DFT results

When Li3LuAs2 in P-3m1 is calculated with HSE06, the calculated band-gap energy is 0.70 eV.